First-principles data

transition-state theory on ωB97M-V//r²SCAN+rVV10 run on amorphous SiO2 with 4.1 OH per nm², reaction O-H* + Hf(NMe2)4 → O-Hf(NMe2)3* + HNMe2 (Hf(NMe2)4 = tetrakis(dimethylamido)hafnium) at a full inhibitor layer of benzotriazole (bound by benzotriazole + OH* → C6H4N3* + H2O; 2.1 per nm²), 1.45 nm² cell, gas at 10 Pa (remark: not checked against measurements; one patch of a glass that a learned potential made; the slab has a lower form; with estimated vibrations) finished: log10 of the net rate per site in s⁻¹, ignoring competing reactions (150 °C) = 1.8, log10 of the net rate per site in s⁻¹, ignoring competing reactions (250 °C) = 0.5, log10 of the net rate per site in s⁻¹, ignoring competing reactions (350 °C) = -0.3
transition-state theory on r²SCAN+rVV10 run on amorphous Al2O3 with 7.2 OH per nm², reaction O-H* + MoCp2H2 → O-MoH2(C5H5)* + CpH (MoCp2H2 = bis(cyclopentadienyl)dihydridomolybdenum) at a full inhibitor layer of acetylacetone (enol) (bound by Hacac + OH* → C5H7O2* + H2O; 3.6 per nm²), less one molecule per cell,, 1.11 nm² cell, gas at 10 Pa (remark: not checked against measurements; an unconfirmed saddle; one patch of a glass that a learned potential made; the separated products may be too high; the slab has a lower form; with estimated vibrations) finished: log10 of the net rate per site in s⁻¹, ignoring competing reactions (150 °C) = -23.7, log10 of the net rate per site in s⁻¹, ignoring competing reactions (250 °C) = -19.3, log10 of the net rate per site in s⁻¹, ignoring competing reactions (350 °C) = -16.2
transition-state theory on r²SCAN+rVV10 run on a-Si₃N₄ with an areal density of 4.3 per nm² for NH₂ and 4.3 per nm² for NH, reaction CHO2* + H* → HCOOH at a full inhibitor layer of HCOOH (bound by HCOOH + NH2* → CHO2* + NH3; 4.3 per nm²), supercell area of 1.16 nm² (remark: this method missed its lab check on layers' densities and losses; its edge-sharing tetrahedra may be unusually reactive; no saddle was found; one patch of a glass that a learned potential made; the loss may only thin the layer; the slab has a lower form; with estimated vibrations) finished: log10 of the net rate per site in s⁻¹, ignoring competing reactions (150 °C) = -39.8, log10 of the net rate per site in s⁻¹, ignoring competing reactions (250 °C) = -29.0, log10 of the net rate per site in s⁻¹, ignoring competing reactions (350 °C) = -21.7, log10 of the net rate per site in s⁻¹, ignoring competing reactions (450 °C) = -16.4
transition-state theory on r²SCAN+rVV10 run on bare W(110), reaction Zr(NMe2)4 → C8H23N4Zr* + H* (by C-H scission; Zr(NMe2)4 = tetrakis(dimethylamido)zirconium) at a full inhibitor layer of aniline (bound by aniline → C6H6N* + ½ H2; 2.0 per nm²), 1.48 nm² cell, gas at 10 Pa (remark: not checked against measurements; assumes that the H is carried off; its electronic state is in doubt; with estimated vibrations) finished: log10 of the net rate per site in s⁻¹, ignoring competing reactions (150 °C) = 0.3, log10 of the net rate per site in s⁻¹, ignoring competing reactions (250 °C) = -1.1, log10 of the net rate per site in s⁻¹, ignoring competing reactions (350 °C) = -2.1
transition-state theory on optB88-vdW//r²SCAN+rVV10 run on amorphous HfO₂ film surface with an areal OH density of 6.7/nm², reaction O-H* + Ru(tmm)(CO)3 → O-Ru(CO)3(tmm·H)* (Ru(tmm)(CO)3 = tricarbonyl(trimethylenemethane)ruthenium) at a full inhibitor layer of bis(dimethylamino)dimethylsilane (bound by SiMe2(NMe2)2 + H* → SiC4H12N* + C2H7N; 1.7 per nm²), 1.19 nm² slab cell, gas phase at 10 Pa (remark: not checked against measurements; one patch of a glass that a learned potential made; the product can fall back, so it assumes a further step that takes 1 s; with estimated vibrations) finished: log10 of the net rate per site in s⁻¹, ignoring competing reactions (150 °C) = -26.4, log10 of the net rate per site in s⁻¹, ignoring competing reactions (250 °C) = -24.1, log10 of the net rate per site in s⁻¹, ignoring competing reactions (350 °C) = -22.6
transition-state theory on optB88-vdW//r²SCAN+rVV10 run on clean Ru(0001) surface, reaction Ru(EtCp)(dmpd) → C14H19Ru* + H* (by C-H scission; Ru(EtCp)(dmpd) = (2,4-dimethylpentadienyl)(ethylcyclopentadienyl)ruthenium) at a full inhibitor layer of bis(dimethylamino)dimethylsilane (bound by SiMe2(NMe2)2 → SiC6H17N2* + ½ H2; 1.9 per nm²), less one molecule per cell,, 1.57 nm² slab cell, gas phase at 10 Pa (remark: not checked against measurements; an unconfirmed saddle; assumes that the H is carried off; with estimated vibrations) finished: log10 of the net rate per site in s⁻¹, ignoring competing reactions (150 °C) = 4.2, log10 of the net rate per site in s⁻¹, ignoring competing reactions (250 °C) = 4.1, log10 of the net rate per site in s⁻¹, ignoring competing reactions (350 °C) = 4.1